With r2SCAN meta-GGA, we obtain for BaRh2Si9 (#15) a formation energy from the elements of -0.39 eV/atom.
With r2SCAN meta-GGA, we obtain for Cd2Mg2Se3Te (#5) a formation energy from the elements of -1.03 eV/atom.
With r2SCAN+U, we obtain for Fe6Ti4O15 (P-1) a formation energy from the elements of -2.40 eV/atom.
With r2SCAN+rVV10, we obtain for Sr4Sb2O (I4/mmm) a formation energy from the elements of -1.54 eV/atom.